Cu2FeAsO6 (#1) by r2SCAN+U => rms displacement of As along the a axis at 298 K 0.056 Å, rms displacement of As along the b axis at 298 K 0.057 Å, As c-axis RMS displacement at 298 K 0.056 Å, rms displacement of O along the a axis at 298 K 0.071 Å, rms displacement of O along the b axis at 298 K 0.074 Å, O c-axis RMS displacement at 298 K 0.074 Å
Sc4Ti3O12 (#1) by r2SCAN => rms displacement of O along the a axis at 298 K 0.075 Å, rms displacement of O along the b axis at 298 K 0.078 Å, O c-axis RMS displacement at 298 K 0.078 Å
ZnIn2SeS3 (#1) by r2SCAN+rVV10 => rms displacement of Zn along the a axis at 298 K 0.115 Å, rms displacement of Zn along the b axis at 298 K 0.117 Å, Zn c-axis RMS displacement at 298 K 0.117 Å, rms displacement of In along the a axis at 298 K 0.115 Å, rms displacement of In along the b axis at 298 K 0.114 Å, In c-axis RMS displacement at 298 K 0.109 Å
MnIn2Se3S (P1) by r2SCAN+rVV10 => rms displacement of Se along the a axis at 298 K 0.119 Å, rms displacement of Se along the b axis at 298 K 0.121 Å, Se c-axis RMS displacement at 298 K 0.120 Å, rms displacement of S along the a axis at 298 K 0.125 Å, rms displacement of S along the b axis at 298 K 0.119 Å, S c-axis RMS displacement at 298 K 0.119 Å
BaHfGe2O7 (#5) by r2SCAN => rms displacement of Ge along the a axis at 298 K 0.064 Å, rms displacement of Ge along the b axis at 298 K 0.070 Å, Ge c-axis RMS displacement at 298 K 0.063 Å, rms displacement of O along the a axis at 298 K 0.094 Å, rms displacement of O along the b axis at 298 K 0.091 Å, O c-axis RMS displacement at 298 K 0.095 Å
ZnGaAlTeSe3 (P1) by r2SCAN+rVV10 => rms displacement of Zn along the a axis at 298 K 0.115 Å, rms displacement of Zn along the b axis at 298 K 0.114 Å, Zn c-axis RMS displacement at 298 K 0.115 Å, rms displacement of Ga along the a axis at 298 K 0.109 Å, rms displacement of Ga along the b axis at 298 K 0.110 Å, Ga c-axis RMS displacement at 298 K 0.099 Å
Rb2Pt3S4 (#69) by r2SCAN+rVV10 => rms displacement of S along the a axis at 298 K 0.134 Å, rms displacement of S along the b axis at 298 K 0.122 Å, S c-axis RMS displacement at 298 K 0.124 Å
InSnVF6 (#1) by r2SCAN+U+rVV10 => rms displacement of V along the a axis at 298 K 0.135 Å, rms displacement of V along the b axis at 298 K 0.112 Å, V c-axis RMS displacement at 298 K 0.117 Å, rms displacement of F along the a axis at 298 K 0.158 Å, rms displacement of F along the b axis at 298 K 0.157 Å, F c-axis RMS displacement at 298 K 0.159 Å
MgInGaF6 (#149) by r2SCAN => Mg c-axis RMS displacement at 298 K 0.141 Å, Mg RMS displacement ⊥ c at 298 K 0.103 Å, In c-axis RMS displacement at 298 K 0.183 Å, In RMS displacement ⊥ c at 298 K 0.178 Å, Ga c-axis RMS displacement at 298 K 0.131 Å, Ga RMS displacement ⊥ c at 298 K 0.099 Å
Ag2CdSnTe2Se2 (#42) by r2SCAN+rVV10 => rms displacement of Se along the a axis at 298 K 0.132 Å, rms displacement of Se along the b axis at 298 K 0.171 Å, Se c-axis RMS displacement at 298 K 0.143 Å
Pb3TiO5 (#4) by r2SCAN => rms displacement of Pb along the a axis at 298 K 0.112 Å, rms displacement of Pb along the b axis at 298 K 0.108 Å, Pb c-axis RMS displacement at 298 K 0.119 Å, rms displacement of Ti along the a axis at 298 K 0.088 Å, rms displacement of Ti along the b axis at 298 K 0.103 Å, Ti c-axis RMS displacement at 298 K 0.086 Å
MgMn3Se4 (#31) by r2SCAN+rVV10 => rms displacement of Mg along the a axis at 298 K 0.134 Å, rms displacement of Mg along the b axis at 298 K 0.135 Å, Mg c-axis RMS displacement at 298 K 0.138 Å, rms displacement of Mn along the a axis at 298 K 0.133 Å, rms displacement of Mn along the b axis at 298 K 0.134 Å, Mn c-axis RMS displacement at 298 K 0.136 Å
SnSe2 (I-42d) by r2SCAN+rVV10 => Sn c-axis RMS displacement at 298 K 0.117 Å, Sn RMS displacement ⊥ c at 298 K 0.128 Å, Se c-axis RMS displacement at 298 K 0.154 Å, Se RMS displacement ⊥ c at 298 K 0.142 Å
In2S3 (#169) by r2SCAN+rVV10 => In c-axis RMS displacement at 298 K 0.127 Å, In RMS displacement ⊥ c at 298 K 0.122 Å, S c-axis RMS displacement at 298 K 0.122 Å, S RMS displacement ⊥ c at 298 K 0.120 Å
Sr3La(CN2)2F5 (#8) by r2SCAN => rms displacement of F along the a axis at 298 K 0.103 Å, rms displacement of F along the b axis at 298 K 0.104 Å, F c-axis RMS displacement at 298 K 0.103 Å
Sn4S5 (I4/m) by r2SCAN+rVV10 => Sn c-axis RMS displacement at 298 K 0.109 Å, Sn RMS displacement ⊥ c at 298 K 0.114 Å, S c-axis RMS displacement at 298 K 0.124 Å, S RMS displacement ⊥ c at 298 K 0.126 Å
Cu2ZnSnTe2Se2 (#5) by r2SCAN+rVV10 => rms displacement of Se along the a axis at 298 K 0.103 Å, rms displacement of Se along the b axis at 298 K 0.106 Å, Se c-axis RMS displacement at 298 K 0.106 Å
AgBiW2O8 (#82) by r2SCAN => Ag c-axis RMS displacement at 298 K 0.102 Å, Ag RMS displacement ⊥ c at 298 K 0.115 Å, Bi c-axis RMS displacement at 298 K 0.100 Å, Bi RMS displacement ⊥ c at 298 K 0.094 Å, W c-axis RMS displacement at 298 K 0.100 Å, W RMS displacement ⊥ c at 298 K 0.082 Å
TeO3 (#12) by r2SCAN+rVV10 => rms displacement of Te along the a axis at 298 K 0.065 Å, rms displacement of Te along the b axis at 298 K 0.065 Å, Te c-axis RMS displacement at 298 K 0.096 Å, rms displacement of O along the a axis at 298 K 0.088 Å, rms displacement of O along the b axis at 298 K 0.088 Å, O c-axis RMS displacement at 298 K 0.103 Å
RbCuMnTe2 (#119) by r2SCAN+rVV10 => Te c-axis RMS displacement at 298 K 0.120 Å, Te RMS displacement ⊥ c at 298 K 0.119 Å
Ba3TiNb2O9 (#164) by r2SCAN+U => Ba c-axis RMS displacement at 298 K 0.072 Å, Ba RMS displacement ⊥ c at 298 K 0.073 Å, Ti c-axis RMS displacement at 298 K 0.059 Å, Ti RMS displacement ⊥ c at 298 K 0.059 Å, Nb c-axis RMS displacement at 298 K 0.051 Å, Nb RMS displacement ⊥ c at 298 K 0.053 Å
GeS (#11) by r2SCAN+rVV10 => rms displacement of Ge along the a axis at 298 K 0.099 Å, rms displacement of S along the a axis at 298 K 0.117 Å, S c-axis RMS displacement at 298 K 0.106 Å
Ba2InAlTe5 (#36) by r2SCAN+rVV10 => rms displacement of Ba along the a axis at 298 K 0.104 Å, rms displacement of Ba along the b axis at 298 K 0.131 Å, Ba c-axis RMS displacement at 298 K 0.129 Å, rms displacement of In along the a axis at 298 K 0.116 Å, rms displacement of In along the b axis at 298 K 0.137 Å, In c-axis RMS displacement at 298 K 0.140 Å
YAgTe2O8 (#82) by r2SCAN => Ag c-axis RMS displacement at 298 K 0.097 Å, Ag RMS displacement ⊥ c at 298 K 0.100 Å, Y c-axis RMS displacement at 298 K 0.081 Å, Y RMS displacement ⊥ c at 298 K 0.079 Å, Te c-axis RMS displacement at 298 K 0.091 Å, Te RMS displacement ⊥ c at 298 K 0.075 Å